DFT results

compound; space group; system; method; remark; slope of the migration barrier with tensile biaxial strain in the (001) plane [meV/%]; slope of the migration barrier with tensile strain under uniaxial stress along [100] [meV/%]
Si₂N₂O; #36; interstitial copper diffusion, path: the lowest for long-range travel along one line, charge 0; r²SCAN; "the supercell may bias an open shell's anisotropy; not checked against measurements"; -49; -15